Calculated properties

DFT-LDA gives C10H4Br2N4S4 (space group P21/c) (at p = 3 GPa) an effective mass of electrons of 1.52 m0.